Calculated properties

Calculations on the AuSrSi3 (100) surface [I4mm, #107] (6.6 Å thick) with LDA yield a DOS within ~0.2 eV of EF of 0.488 states/eV per atom.
Calculations on the (110) surface of ZrTiN2 [P4/mmm] (6.7 Å film) with PBE yield a DOS within ~0.2 eV of EF of 0.455 states/eV per atom.
With RPBE, we obtain for the HgSr (110) surface [Pm-3m, #221] (14.2 Å thick) (remark: doubtful) a DOS within ~0.2 eV of EF of 0.618 states/eV per atom.
With PBE, we obtain for the Ti4HfN5 (001) surface [Immm, #71] (22.9 Å thick) a DOS within ~0.2 eV of EF of 0.447 states/eV per atom.
Calculations on FeCoPt2 [Pmmm] with PBE (remark: doubtful: the run may have ended in a false, metastable or unconverged electronic or spin state) yield a DOS within ~0.2 eV of EF of 1.772 states/eV per atom, an average vF of 2.245 10⁵ m/s, a spin polarization near the Fermi level of -6.95 % and a maximum atom-resolved spin moment of 1.883 μB.
Calculations on the (0001) surface of WMo2 [P-3m1] (8.2 Å film) with r2SCAN+rVV10 yield a DOS within ~0.2 eV of EF of 0.771 states/eV per atom.
With r²SCAN, we obtain for the (001) surface of rock-salt NbC [Fm-3m] (11.2 Å film) a DOS within ~0.2 eV of EF of 0.346 states/eV per atom.
Calculations on CoNiGeSi [Pmc21] with PBE yield a DOS within ~0.2 eV of EF of 0.347 states/eV per atom.
With PBEsol, we obtain for the Co2Fe3 (010) surface [Fmmm, #69] (5.9 Å thick) (remark: doubtful) a DOS within ~0.2 eV of EF of 1.040 states/eV per atom.
Calculations on a (100) surface slab of MoWSi4 (film thickness ca. 8 Å, Miller indices {001} in the underlying tetragonal lattice, As substitution at the outermost Si positions) with WC yield a DOS within ~0.2 eV of EF of 0.742 states/eV per atom.
With WC, we obtain for the Bi2GaIn (001) surface [P-4m2, #115] (4.8 Å thick) (remark: doubtful) a DOS within ~0.2 eV of EF of 0.318 states/eV per atom.
Calculations on the (111) surface of L12 Pt3Mn [Pm-3m] (4.5 Å film) with PBE (remark: doubtful) yield a DOS within ~0.2 eV of EF of 1.089 states/eV per atom and a spin polarization near the Fermi level of -1.91 %.
With PBE, we obtain for the TaVC2 (110) surface [P4/mmm, #123] (6.5 Å thick) a DOS within ~0.2 eV of EF of 0.674 states/eV per atom.
With PBEsol, we obtain for the VRuO4 (010) surface [P2_1/c, #14] (9.5 Å thick) a DOS within ~0.2 eV of EF of 0.636 states/eV per atom.
Calculations on a (11-20) surface slab of YB2 (with a thickness of about 10 Å) with r²SCAN yield a DOS within ~0.2 eV of EF of 0.465 states/eV per atom.
With rVV10, we obtain for the Zr3ScSi4 (100) surface [Imm2, #44] (9.5 Å thick) a DOS within ~0.2 eV of EF of 0.722 states/eV per atom.
With r²SCAN, we obtain for the ZnPtY2 (110) surface [P4/mmm, #123] (5.0 Å thick) a DOS within ~0.2 eV of EF of 0.856 states/eV per atom.
Calculations on NbTiZr2N4 [C2/m, #12] with PBE yield a DOS within ~0.2 eV of EF of 0.392 states/eV per atom.
With PBEsol, we obtain for the Ti4ZrN5 (001) surface [Immm, #71] (22.7 Å thick) a DOS within ~0.2 eV of EF of 0.433 states/eV per atom.
Calculations on the WTi (100) surface [Cmmm, #65] (11.0 Å thick) with PBEsol yield a DOS within ~0.2 eV of EF of 1.291 states/eV per atom.
Calculations on the CoB (001) surface [Pnma, #62] (5.8 Å thick) with PBE yield a DOS within ~0.2 eV of EF of 0.851 states/eV per atom.
With PBEsol, we obtain for the AlAg2Sc (110) surface [Fm-3m, #225] (9.2 Å thick) a DOS within ~0.2 eV of EF of 0.543 states/eV per atom.
Calculations on the L12-ordered CuAu3 (111) surface (11.5 Å thick) with PBE (remark: doubtful: the k-mesh, or the interpolation on it, may be too coarse) yield a DOS within ~0.2 eV of EF of 0.392 states/eV per atom.
Calculations on the B2 CuY (110) surface (4.8 Å thick) with r²SCAN yield a DOS within ~0.2 eV of EF of 0.985 states/eV per atom.
Calculations on GaPt [P2_13, #198] with PBE yield a DOS within ~0.2 eV of EF of 0.222 states/eV per atom.
Calculations on the RhLi4H4 (001) surface [I4/m, #87] (8.1 Å thick) with LDA yield a DOS within ~0.2 eV of EF of 0.178 states/eV per atom.
Calculations on CuTh2 [I4/mcm, #140] with PBEsol yield a DOS within ~0.2 eV of EF of 1.113 states/eV per atom.
With PBE, we obtain for the NiPdSi2 (110) surface [Pmc2_1, #26] (8.8 Å thick) a DOS within ~0.2 eV of EF of 0.380 states/eV per atom.
With optB88-vdW, we obtain for Ru [Fm-3m, #225] a DOS within ~0.2 eV of EF of 1.063 states/eV per atom and an average vF of 7.006 10⁵ m/s.
With LDA, we obtain for a two-dimensional crystal of TiPBr [Pmmn, #59] (layer number N = 1) (remark: doubtful) a DOS within ~0.2 eV of EF of 0.185 states/eV per atom.
Calculations on the TiZrSi2 (100) surface [Pmn2_1, #31] (7.5 Å thick) with LDA yield a DOS within ~0.2 eV of EF of 0.589 states/eV per atom.
Calculations on the (10-10) surface of MnPtTe2 [P-3m1] (14.8 Å film) with PBE yield a DOS within ~0.2 eV of EF of 0.502 states/eV per atom, a spin polarization near the Fermi level of -1.61 % and a maximum atom-resolved spin moment of 4.158 μB.